Simulation summary

Within r2SCAN, intermetallic LuHfCu4 in P4/mmm, #123 is found to have a formation energy from the elements of -0.17 eV per atom.
Within PBE, lanthanum technetium boride (LaTc3B2) in P6/mmm, #191 is found to have a cell volume per atom of 14.3 Å³/atom.